Computed values

rutile-type IrO₂ by r2SCAN (remark: not checked against measurements) -> fraction of the Fermi surface area on open sheets 100 %
Ru2Al3 (space group I4/mmm) by r2SCAN (remark: not checked against measurements) -> fraction of the Fermi surface area on open sheets 100 %